β-Si3N4 (0001) surface with NH2 and NH coverages of 6.0 and 6.0 nm⁻², loaded with 5.3 nm⁻² HCl, one impact of a neutral 25 eV Ar atom, incident along the normal, on a line that passes 1.56 Å from Cl 2.5 Å above the top and 0.60 Å from H 0.7 Å above the top, slab at 0 K
functional: r²SCAN molecular dynamics
remark: one trajectory, not a mean
final Ek(remaining atoms) at t = 508 fs: 4.18 eV
ΔE_pot at end of run (508 fs): 8.36 eV
time-integrated power lost through damping to the surrounding solid at the end of the 508 fs trajectory: 11.53 eV

clean Cu(111) dosed with 9.1 Cl atoms per nm², one impact of a neutral 15 eV Ar atom, along the surface normal, aimed 0.1 Å off the midpoint of the widest opening between the top atoms, line of flight 0.09 Å from Cu 0.5 Å down and 1.39 Å from Cu 2.5 Å down from the top, substrate at 0 K
functional: r²SCAN molecular dynamics
remark: the adsorbed layer starts crowded, so much of this may come from its strain's release; one trajectory, not a mean
final Ek(remaining atoms) at t = 193 fs: 4.53 eV
ΔE_pot at end of run (193 fs): 4.99 eV
time-integrated power lost through damping to the surrounding solid at the end of the 193 fs trajectory: 3.11 eV